Computed values

V4InC2Sb (P-6m2), Ta substituting for V (site 2 of 2), 1 in 16
functional: r²SCAN
length of lattice vector a: 3.128 Å
lattice constant c: 12.86 Å
average distance from the dopant site to its 3 nearest neighbors: 2.136 Å
atomic volume change ΔΩ/Ω0: 1.067 %

CuBa2Si2O7 (P-42_1m, No. 113), Sb dopant on a Si site (Sb_Si), 1/8 substitution
functional: B3LYP
remark: doubtful
computed maximum gap around the Fermi energy: 1.839 eV

ZnCu2SiO4 (C2/m, No. 12)
functional: SCAN+rVV10
computed VBM–CBM gap: 1.44 eV

Ga4Co5Fe (P4/mmm, No. 123), (110) facet, 8.0 Å slab
functional: HSE
net spin moment: 1.07 μB per atom

Hg5Cd2Te7 (I-4m2, No. 119)
functional: HISS
computed maximum gap around the Fermi energy: 0.557 eV
computed occupied-unoccupied gap: 0.557 eV

Zn5Hf4Sc (P4/mmm, No. 123), (110) facet, 9.2 Å slab
functional: r²SCAN
work function Φ: 4.20 eV

CuAg4 (Cmcm, No. 63)
functional: HSEsol
near-Fermi-level density of states (DOS, window half-width ≈ 0.2 eV): 0.221 states/eV per atom

MgTeMoO6 (P21212), sheet, 2 layers
functional: EV93
electron effective mass: 1.26 m_e